First-principles data

At the PBEsol ΔSCF on r2SCAN+rVV10 geometries level, a surface Ga atom (bonded to 5 O; 1.7 Å below the adsorbate-free surface's top heavy atom) beside the adsorbed product of the step Hf(NMe2)4 → Hf(NMe2)3* + NMe2* on bare β-Ga2O3(010) (coverage 0.73 per nm²) (remark: its lab check passed, but had no case like this; the surface is metastable, as it has a lower form; the product may have lower forms) shows a core-level Ga 2p3/2 binding-energy shift (relative to the substrate's own line) of 0.55 eV.
According to PBEsol ΔSCF on r2SCAN+rVV10 geometries, a surface Ga atom (bonded to 3 As, and to O of the adsorbate; 0.6 Å below the adsorbate-free surface's top heavy atom) beside intact adsorbed acetic acid on bare, unpassivated (110) In₀.₅Ga₀.₅As (θ = 0.69 nm⁻²) (remark: its lab check passed, but had no case like this; the alloy is an ordered stand-in) has a core-level Ga 2p3/2 binding-energy shift (relative to the substrate's own line) of 0.13 eV.
At the HSE06 ΔSCF on r2SCAN+rVV10 geometries level, a surface Ga atom (bonded to 3 As, and to C of the adsorbate; 0.1 Å below the adsorbate-free surface's top heavy atom) beside the adsorbed product of the step AlMe3 → AlMe2* + Me* on bare, unpassivated (110) GaAs (θ = 0.74 nm⁻²) (remark: its lab check passed, but had no case like this; the product may have lower forms) shows a core-level Ga 2p3/2 binding-energy shift (relative to the substrate's own line) of -0.34 eV.
At the r2SCAN ΔSCF on r2SCAN+rVV10 geometries level, a surface Ga atom (bonded to 3 N, and to C of the adsorbate; 0.1 Å above the adsorbate-free surface's top heavy atom) beside intact adsorbed AlMe3 on bare, unpassivated (101̄0) GaN (θ = 1.01 nm⁻²) (remark: its lab check passed, but had no case like this; partly dissociated, with a bond stretched by over 18%; at best metastable, as a reacted form is lower) shows a core-level Ga 2p3/2 binding-energy shift (relative to the substrate's own line) of -0.23 eV, an initial-state part of the Ga 2p3/2 shift (relative to the substrate's own line) of -0.34 eV and a final-state (screening) part of the Ga 2p3/2 shift (relative to the substrate's own line) of 0.11 eV.
According to PBEsol ΔSCF on r2SCAN+rVV10 geometries, a Ga atom (bonded to 3 C, and to O of the surface) of intact adsorbed Ga(iPr)3 on α-cristobalite SiO2(101) with 4.9 single silanols per nm² (coverage 0.61 per nm²) (remark: not checked against measurements) has a core-level Ga 2p3/2 binding-energy shift (relative to Ga bonded to 3 C in gaseous Ga(iPr)3) of -1.18 eV.
At the PBEsol ΔSCF on r2SCAN+rVV10 geometries level, a Ga atom (bonded to 3 F, and to Cu of the surface) of intact adsorbed GaF3 on clean Cu(111) surface (θ = 1.14 nm⁻²) (remark: not checked against measurements) shows a core-level Ga 2p3/2 binding-energy shift (relative to Ga bonded to 3 F in gaseous GaF3, after adding the adsorbate-free surface's work function) of -5.81 eV.